Calculated properties

r2SCAN meta-GGA run on Hf₂N₂S (#164) finished: dω/dP of the highest-frequency phonon = 4.4 cm-1/GPa, Grüneisen parameter of the highest-frequency mode = 1.26, minimum mode Grüneisen parameter for frequencies at or above 50 cm-1 = 0.69, elastic bulk modulus = 177 GPa
r2SCAN and r2SCAN+rVV10 run on BaSrSiS₄ (#11) finished: clamped-ion dielectric permittivity ε(∞) = 4.46, n = 2.11, birefringence Δn = 0.035, below-bandgap Fresnel reflectance = 0.128, α_el = 22.8 Å³ per formula unit, maximum polar LO phonon wavenumber = 575 cm-1
HSE06 hybrid DFT run on CoFeF₅ (#71) finished: clamped-ion dielectric permittivity ε(∞) = 2.47, n = 1.57, birefringence Δn = 0.054, below-bandgap Fresnel reflectance = 0.049, α_el = 7.16 Å³ per formula unit
r2SCAN+U run on MnCrF₅ (#15), at T = 300 K finished: phonon frequency below which 50% of the heat is carried for a grain size of 100 nm = 109 cm-1, phonon frequency below which 90% of the heat is carried for a grain size of 100 nm = 422 cm-1
HSE06 + SOC run on CaWON₂ (#1) finished: 900 K intrinsic carrier concentration = 8.1e+15 cm⁻³
r2SCAN+rVV10 run on YPS₄ (yttrium thiophosphate) (#2), at T = 300 K finished: κ_L ∥ a (within one 100 nm grain) = 2.4 W m-1 K-1, lattice thermal conductivity along the b axis within a single 100 nm grain = 1.9 W m-1 K-1, c-axis κ_ph within one 100 nm crystallite = 0.57 W m-1 K-1
r2SCAN + SOC run on Ca₃Ga₅ (#63) (remark: The undoped crystal's own electrons and holes change the coefficient by 10 μV/K or more up to 10²¹ per cm³ at 300 K, up to 10²¹ at 600 K and up to 10²¹ at 900 K, and the second set's often at heavier doping and lower temperature too. Those values hang on the overlap, and on giving electrons and holes the same relaxation time. r2SCAN can close a real gap. HSE06 gives these bands no gap) finished: 300 K intrinsic carrier concentration = 3.2e+21 cm⁻³, 600 K intrinsic carrier concentration = 3.2e+21 cm⁻³, 900 K intrinsic carrier concentration = 3.2e+21 cm⁻³
HSE06 + SOC run on GaAlN₂ (#156), p-type carriers finished: thermoelectric power at 300 K and a carrier density of 1e+18 cm⁻³ = 617 μV K⁻¹, thermoelectric power at 300 K and a carrier density of 1e+19 cm⁻³ = 419 μV K⁻¹, thermoelectric power at 300 K and a carrier density of 1e+20 cm⁻³ = 228 μV K⁻¹, thermoelectric power at 300 K and a carrier density of 1e+21 cm⁻³ = 88 μV K⁻¹
HSE06 + SOC run on Cu₂CdSiTe₂S₂ (#42), conduction electrons finished: peak relaxation-time-normalized power factor at 300 K with S at least 100 μV K⁻¹ in absolute value = 3.6 ×10¹⁰ W/(m K² s)
r2SCAN meta-GGA run on La₃SbO₃ (#12) finished: high-frequency edge of the phonon DOS = 522 cm-1, frequency of the highest longitudinal optical (LO) mode at the Γ point = 520 cm-1, average phonon wavenumber = 204 cm-1, Debye temp. (from avg. phonon frequency) = 391 K, maximum phonon gap width Δω_max = 0 cm-1, vibrational zero-point energy = 37.9 meV per atom
r2SCAN and r2SCAN+rVV10 run on Sn₄Se₃S (#6) finished: maximum polar LO phonon wavenumber = 272 cm-1
r2SCAN meta-GGA run on ZnH2Se2O8 (P21/c), at 300 K finished: phonon frequency below which 50% of the heat is carried for a grain size of 100 nm = 48 cm-1, phonon frequency below which 90% of the heat is carried for a grain size of 100 nm = 203 cm-1
HSE06 + SOC run on K₂Ag₄S₃ (#12) finished: thermoelectric power of the undoped crystal along its lowest-resistivity direction at 600 K = 311 μV K⁻¹, thermoelectric power of the undoped crystal along its lowest-resistivity direction at 900 K = 264 μV K⁻¹, intrinsic thermopower along the second most conductive direction at 600 K = -474 μV K⁻¹, intrinsic thermopower along the second most conductive direction at 900 K = -357 μV K⁻¹, thermopower S at 600 K (undoped, direction of third-highest electrical conductivity) = -721 μV K⁻¹, thermopower S at 900 K (undoped, direction of third-highest electrical conductivity) = -533 μV K⁻¹
r2SCAN+U run on Ta3VO8 (Cm) (remark: has imaginary modes; may be too low, without LO-TO splitting) finished: high-frequency edge of the phonon DOS = 897 cm-1
r2SCAN+U and HSE06 run on CaYMo2O8 (I-4) finished: vibrational frequency with the highest IR intensity = 685 cm-1, highest infrared intensity among the vibrational modes = 3280 km/mol, summed IR intensity ΣI_IR = 11318 km/mol, maximum polar LO phonon wavenumber = 887 cm-1
r2SCAN meta-GGA run on YInF₆ (#225) finished: energy above the convex hull = 53 meV per atom, energy of cohesion = 5.07 eV/atom, density = 3.45 g cm⁻³